Computed values

r2SCAN predicts that Co-Hf-B-Si glass (19 at.% Hf, 16 at.% B and 5 at.% Si, balance Co) (remark: a learned potential made the glass) has a density ρ of 10.19 g/cm³, a mean coordination of 11.8, a mean bond length of 2.539 Å and an energy of formation of -0.188 eV atom⁻¹.
r2SCAN with HSE06's shift gives amorphous Ge11Se79Te10 (remark: a learned potential made the glass) a refractive index (1550 nm) of 2.802.